Q: What does HSE06 give for In on Hf's site near the interface of amorphous HfO2 on amorphous In2O3 (1.3 Å into the amorphous HfO2 from interface 1, at a site bonded to 6 O) (remark: one site in one model; a metastable level; not converged with the cell's size; this method missed its lab check)?
A: The E_t − E_v (0/-1), a-In₂O₃ is 1.13 eV, the thermodynamic transition level (0/-1), energy below the conduction band minimum of amorphous In₂O₃ is 0.91 eV, the E_t − E_v (0/-1), a-HfO₂ is 1.42 eV and the thermodynamic transition level (0/-1), energy below the conduction band minimum of amorphous HfO₂ is 4.14 eV.